Simulation summary

fourfold vacancy beside Sn and Mg in polar HfO2 at Δμ(O) = −3 eV by r²SCAN (Freysoldt) → thermal ionization energy of the first trapped electron 2.20 eV, relaxation energy E_rel of the first electron 1.40 eV, photoionization energy of the first trapped electron 3.60 eV, binding energy (BE) 1.62 eV